Calculated properties

According to GGA-PBEsol, BeP (C2/m) has a mean atomic volume of 12 Å3/atom.

At the r2SCAN meta-GGA level, Nb4B2SnTe (P-6m2) (-1.2% uniaxial strain parallel to [11-20]) shows a mean atomic volume of 17 Å3/atom.

According to PET-OMat-S (machine-learned potential), HgPbSe2 (P-4m2) (biaxially strained by +2% in the (110) plane) has a mean atomic volume of 36 Å3/atom.

According to MS1, Sc3InAlN5 (R3m) has a mean atomic volume of 11 Å3/atom.

According to GGA-PBEsol, TiRhCuSi2 (I-4m2) has a mean atomic volume of 14 Å3/atom.

According to DFT-LDA, Ti3Ge5As (C2) has a mean atomic volume of 15 Å3/atom.

At the Stillinger-Weber (force field) level, Hg4SSe3 (Pm) shows a mean atomic volume of 27 Å3/atom.

According to DFT-LDA, Ga3PAsSb (Cm) has a mean atomic volume of 23 Å3/atom.